First-principles data

The (110) surface of LaYRuCu (F-43m) (7.3 Å film) was studied in DFT (r2SCAN), where its surface energy equals 1.1 J/m2.
Within DFT (r2SCAN), the trigonal intermetallic Pt2PdSn6 (10-10) surface (P-3m1, no. 164) (d_slab = 7.9 Å) (remark: doubtful: it includes the strain energy of another functional's geometry) is found to have a surface energy of 0.8 J/m2.
A (0 1 0)-oriented surface of orthorhombic cobalt sulfarsenide (CoAsS) (Pmn21, no. 31) (d_slab = 13.6 Å) was studied in r2SCAN+SOC (remark: doubtful: it includes the strain energy of another functional's geometry), where its surface energy equals 1.9 J/m2.
A (1 0 0)-oriented surface of monoclinic Ca3Hf2TaN6 (calcium hafnium tantalum nitride) (C2/m, no. 12) (d_slab = 6.9 Å) was studied in hybrid DFT (HSE06) (remark: doubtful: it includes the strain energy of another functional's geometry), where its surface energy equals 1.1 J/m2.
A (1 0 0)-oriented surface of orthorhombic UPtGe (uranium platinum germanide) (Imm2, no. 44) (d_slab = 4.3 Å) was studied in PET-OMat-S (machine-learned potential), where its surface energy equals 1.3 J/m2.
A (0 1 0)-oriented surface of monoclinic strontium metavanadate (SrV2O6) (C2/m, no. 12) (d_slab = 5.4 Å) was studied in PBEsol+U (remark: doubtful: it includes the strain energy of another functional's geometry), where its surface energy equals 0.6 J/m2.
the hexagonal intermetallic La3RhPt2In3 (10-10) surface (P-62m, no. 189) (d_slab = 13.3 Å) was studied in r2SCAN+SOC (remark: doubtful: it includes the strain energy of another functional's geometry), where its surface energy equals 1.2 J/m2.
Within HSE12s, a (11-20)-oriented surface of rhombohedral LaFe2Si (lanthanum iron silicide) (R3m, no. 160) (d_slab = 7.8 Å) (remark: doubtful: it includes the strain energy of another functional's geometry) is found to have a surface energy of 1.1 J/m2.